Computed values

At the HSE06 level, a Tl substitutional on Cd in a sheet of CdI2 (cadmium diiodide) (1 in 12) shows an E_vac − E_VBM of 6.37 eV.
At the HSEsol level, a (010)-oriented surface of SSb2SeTe (P21/m) (8.1 Å film) shows an E_vac − E_VBM of 5.51 eV.
According to r2SCAN, a (11-20)-oriented surface of Ge3Si2Sn (P3m1) (6.0 Å film, hydrogen-capped) has an E_vac − E_VBM of 4.83 eV.
According to HSE06, a (001)-oriented surface of CuInNa2P2 (P-4m2) (21.3 Å film) has an E_vac − E_VBM of 2.58 eV.
According to PBEsol, a (11-20)-oriented surface of 2H-LiNbS2 (P63/mmc) (8.3 Å film) has an E_vac − E_VBM of 4.09 eV.
According to PBE, a (11-20)-oriented surface of La2LuO6Y (P3m1) (5.7 Å film) (remark: doubtful: the cell's symmetry or starting geometry may have kept it from a lower structure) has an E_vac − E_VBM of 3.91 eV.
At the LDA level, the (11-20) surface of ferroelectric LiNbO3 (R3c) (10.1 Å film) shows an E_vac − E_VBM of 7.29 eV.
According to AM05, the (100) surface of BaCaZr2O6 (Imm2) (5.8 Å film) has an E_vac − E_VBM of 4.59 eV.
At the HSE06@PBE level, a (11-20)-oriented surface of Ge2SeSnTe2 (P3m1) (4.2 Å film) shows an E_vac − E_VBM of 5.11 eV.
According to WC, a (11-20)-oriented surface of w-boron nitride (P63mc) (6.4 Å film) has an E_vac − E_VBM of 6.53 eV.
According to HSE03, a (11-20) film of ordered In0.5Al0.5P (about 8 Å thick ({110} on the underlying cubic axes), with N for the outermost P) has an E_vac − E_VBM of 5.46 eV.
According to PBE, a (001)-oriented surface of HfO4Sn (P21/c) (8.1 Å film) has an E_vac − E_VBM of 6.55 eV.
According to PBEsol, a (111)-oriented surface of FeH6Sr2 (Fm-3m) (17.2 Å film) (remark: doubtful) has an E_vac − E_VBM of 2.40 eV.
At the PBEsol+D3(BJ) level, a sheet of ordered AsSbSe0.5Te2.5 (remark: doubtful) shows an E_vac − E_VBM of 4.61 eV.
At the r2SCAN+D4 level, a (010)-oriented surface of monoclinic disilver telluride (4.5 Å film) shows an E_vac − E_VBM of 4.45 eV.
According to LDA, a (11-20)-oriented surface of CuPt-ordered GaP0.5As0.5 (R3m) (9.7 Å film) has an E_vac − E_VBM of 5.26 eV.